Calculated properties

Q: What does r²SCAN on HSE06 geometries give for a Mn substitutional on Ga complexed with F at an interstitial site (Mn<sub>Ga</sub>–F<sub>i</sub>) in wurtzite gallium nitride (charge +2, spin 1/2, about Cs symmetry, nucleus: Ga with 4 N at 1.93 to 1.99 Å, 3.19 Å from the atom with the most spin, mean of 2 alike) (remark: may be spin-contaminated; the isotropic part lacks core polarization; in a test radical the isotropic part was over 25% off the all-electron value)?
A: The isotropic hyperfine parameter a(⁶⁹Ga) is 51.2 MHz and the ⁶⁹Ga anisotropic hyperfine parameter b (A∥ = a + 2b) is 4.25 MHz.